amorphous SiO2 slab with an areal density of 4.1 OH per nm², etch step (*O)2SiF2 + HF(g) + NH3(g) → (*O)SiF3 + *OH + NH3(g) (HF breaking the Si-O back bond, with NH3 as the proton's relay; once the site has reacted with 1 HF), site with one Si atom initially bonded to two F (1.57, 1.58 Å) and two O (1.59, 1.61 Å), 1.45 nm² surface cell
functional: HSE06-D3(BJ)//r2SCAN+rVV10
remark: r2SCAN+rVV10 missed its lab check on barriers; a higher saddle may lie on the way; one patch of a glass that a learned potential made; one site of one small amorphous model; the surface is metastable, as it has a lower form
reaction barrier with respect to the adsorbed reactant: 0.66 eV
transition-state energy relative to the separated reactants: -1.08 eV
activation energy of the reverse reaction, measured from an intermediate: 0.52 eV
overall barrier height with desorption, max(E_j − E_i) for state j after state i: 1.19 eV

Ti-terminated C49 TiSi2(010) / 8 O atoms per nm² / Si2-terminated C49 TiSi2(010) junction, bottom-up layer sequence, 0° between close-packed rows
functional: r2SCAN + Landauer transport
remark: this method missed its lab check on sharp joins of pure metals; an idealized interface; may not be converged; a lower structure may exist
RA: 12.3 fΩ m²
mean electron reflection probability: 72.5 %
Landauer conductance per unit cross-sectional area: 0.05902 ×10¹⁵ S/m²

glassy Ga2O3, H atom (neighbours Ga at 1.71 Å (which has 4 O), Ga at 1.92 Å (3 O), Ga at 2.02 Å (5 O); nearest O at 2.31 and 2.40 Å) at an O vacancy holding one H (charge 0; as H on metal; the missing O was bonded to 4 Ga; nearest metals Ga at 1.6 Å, Ga at 2.0 Å, Ga at 2.2 Å, Ga at 2.2 Å and Ga at 3.3 Å)
functional: LAK on r2SCAN geometries
remark: not checked against measurements; a learned potential made the glass; it may ionize in a larger cell; this form is never the stable one in HSE06
one-third of the trace of the ¹H hyperfine tensor: 71 MHz
weakest principal hyperfine coupling to the hydrogen-1 nucleus: 60.0 MHz
principal value of A(¹H) with the second-largest magnitude: 63.0 MHz
principal ¹H hyperfine coupling constant of greatest magnitude: 91.0 MHz

diamond cubic Si (Fd-3m), interstitial Cl
functional: DD-RSH-CAM
remark: a lower state may be missing; this method missed its lab check
upper limit of the stable charge-state range: 1 e
lowest stable charge state: 0.00 e

amorphous In-Zn-O with In:Zn = 1:1, O atom (neighbours Zn at 2.01 Å (which has 4 O), In at 2.07 Å (4 O), In at 2.20 Å (6 O); 2.69 Å from the defect) at an O vacancy (charge +2; the missing O was bonded to 2 In and 2 Zn; nearest metals Zn at 2.1 Å, In at 2.3 Å, In at 2.5 Å, Zn at 3.0 Å and Zn at 3.1 Å)
functional: r2SCAN
remark: such values missed their lab check; a learned potential made the glass
¹⁷O quadrupolar coupling constant C_Q: -2.59 MHz
η (EFG): 0.07

cubic carbon (C) (Fd-3m, no. 227), manganese at a substitutional site, q = -1, without phonon-carrier scattering
functional: PBEsol (partly with r2SCAN force constants) + T-matrix and Boltzmann transport
remark: the same calculation in r2SCAN missed its lab check on dopants that give free carriers; from a small supercell, whose images affect the defect strongly
lattice thermal conductivity at 300 K for a defect concentration of 1 × 10¹⁷ cm⁻³: 2290 W/(m K)
lattice thermal conductivity at 300 K for a defect concentration of 1 × 10¹⁸ cm⁻³: 2140 W/(m K)
lattice thermal conductivity at 300 K for a defect concentration of 1 × 10¹⁹ cm⁻³: 1530 W/(m K)
k_ph (300 K, defect conc. 1e20 cm⁻³): 610 W/(m K)

thermal ALD of RhSi on Si-terminated MnP-type RhSi(011) (b < a < c) using [RhCl(PF3)2]2 followed by SiH2I2, doses: 10 Pa for 2 s then 100 Pa for 10 s, with 5 s purges
functional: a mean-field microkinetic model on RPBE//rev-vdW-DF2 (worse than guessing on published processes)
remark: this model missed its lab check; growth from the precursor alone may be false; some by-products' volatility is assumed; saturation is unsure, as dense layers rebuild the surface; self-limited growth, off the film's composition
net growth per cycle (GPC) of Rh at 300 °C: 0.26 atoms/nm²
net growth per cycle (GPC) of Si at 300 °C: 0.14 atoms/nm²

an isolated pair of neutral Nb and Te atoms, lowest electronic state found, head-on collision, by centre-of-mass energy
functional: scalar-relativistic r2SCAN
remark: not checked against measurements
minimum internuclear distance at a collision energy of 1000 eV: 0.705 Å
minimum internuclear distance at a collision energy of 3000 eV: 0.503 Å

one Ag atom adsorbed on 2% biaxially tensile-strained free-standing monolayer h-BN with a single B vacancy, at the transition state for crossing the sheet
functional: r2SCAN+rVV10
deformation energy, E_def, of the 2D sheet: 1.11 eV

bare Ru(0001), reaction Ru(dmbd)(CO)3 → Ru(dmbd)(CO)2* + CO* (Ru(dmbd)(CO)3 = tricarbonyl(2,3-dimethylbutadiene)ruthenium) at a full inhibitor layer of (dimethylamino)trimethylsilane (bound by SiMe3(NMe2) → SiC5H14N* + ½ H2; 1.9 per nm²), 1.57 nm² cell, gas at 10 Pa
functional: transition-state theory on r2SCAN+rVV10
remark: not checked against measurements; from a constrained structure, not a true saddle; the inhibitors move aside, over an unknown barrier; the rate leaves out the wait in a deeper state, so may be far too fast; the top may be a constrained point on the way into the layer; with estimated vibrations
log10 of the site-normalised net rate (s⁻¹) at 150 °C, parallel reactions not considered: -12.0
log10 of the site-normalised net rate (s⁻¹) at 250 °C, parallel reactions not considered: -10.2
log10 of the site-normalised net rate (s⁻¹) at 350 °C, parallel reactions not considered: -8.9

yttrium- and scandium-doped Pca2_1 HfO2 with the two dopants on 3.12% and 3.12% of the cation sites respectively and 1.56% of the O sites vacant for charge compensation, at zero stress, single quasirandom Hf30YScO63 supercell without domain walls, tensor axes: 1 long axis, 3 along P (P = 0 in fluorite)
functional: HSE06
remark: not checked against measurements
e33: -1.16 C/m²
e31: -1.63 C/m²
e32: -1.26 C/m²
e15: -0.26 C/m²
e24: 0.53 C/m²

dissociative ionization of gaseous TaCl5(NH3) into TaCl4(NH3) + Cl⁺ + 2 e⁻ by electron impact
functional: PBE0-D3(BJ)//ωB97X-D3(BJ)
remark: not checked against measurements
thermochemical threshold E_th(0 K): 16.74 eV

2H-WS2 (P63/mmc), Ni on W's site
functional: HSE06
remark: less sure for a partly filled d or f shell; a charge may not be stable; a lower state may be missing; this method missed its lab check
(-2/-1) level relative to the valence band maximum: 1.30 eV
(-2/-1) level's depth below the conduction band minimum: 0.29 eV

trimethyl(pyrrolidino)silane adsorbed on amorphous HfO2 with 6.7 OH per nm², molecular adsorption, coverage 0.84 nm⁻²
functional: ωB97M-V//r2SCAN+rVV10
remark: not checked against measurements; one small patch, and a learned potential made the glass
energy of adsorption, negative when adsorption is favorable: -1.43 eV

bare TiN(100) surface, reaction [C6H6N]* + SiH2I2 → I* + [C6H6N]SiH2I* at a full inhibitor layer of aniline (bound by aniline → C6H6N* + ½ H2; 4.5 per nm²), less one molecule per cell,, 10 Pa gas pressure, 1.78 nm² cell
functional: transition-state theory on optB88-vdW//r2SCAN+rVV10
remark: not checked against measurements; with estimated vibrations
log10[k(400 °C)/s⁻¹] for the adsorbed precursor state reacting: 3.7

thermal ALD of Ni2Si on Ni-terminated δ-Ni2Si(100) (axes b < a < c) from Ni(EtCp)2, then SiH4, doses: 10 Pa for 2 s then 100 Pa for 10 s, with 5 s purges
functional: a mean-field microkinetic model on r2SCAN+rVV10//rev-vdW-DF2 (worse than guessing on published processes)
remark: this model missed its lab check; growth from the precursor alone may be false; the model has no sink for the precursor's carbon, so any that stays limits growth; saturation is unsure, as dense layers rebuild the surface; no growth of Ni2Si, with solid C favoured; that may be false, as this functional puts deposition too far uphill; not yet steady
net growth per cycle (GPC) of Ni at 200 °C: 0.00 atoms/nm²
net growth per cycle (GPC) of Si at 200 °C: 0.0087 atoms/nm²